crystal & space group & system & measured & theory & remark & surface energy [J/m²] \\
\hline
magnesium monoxide (001) & - & 4.2 Å slab & surface energy = 1.2 J/m² (rock-salt, (001) face) & MACE-MPA-0 (machine-learned potential) & - & 0.73 \\
tetragonal aluminium antimonide (100) & I-4m2 & 5.5 Å slab & - & DFT (r2SCAN) & doubtful: it includes the strain energy of another functional's geometry & 0.28 \\
rock-salt LaTe & Fm-3m & (001) surface, 6.4 Å film & - & revPBE+D3(BJ) & - & 0.68 \\
monoclinic Sc3In2N5 (110) & C2/m & 9.1 Å slab & - & MACE-MPA-0 (machine-learned potential) & - & 1.92 \\